Crystal, Symmetry, Method, Colour CIELAB (L*), Colour CIELAB (a*), Colour CIELAB (b*), Colour CIELAB (C*)
monoclinic Pt₂FeV₂, "C2/m, #12", DFT-r2SCAN, 80, 1, 0.00, 1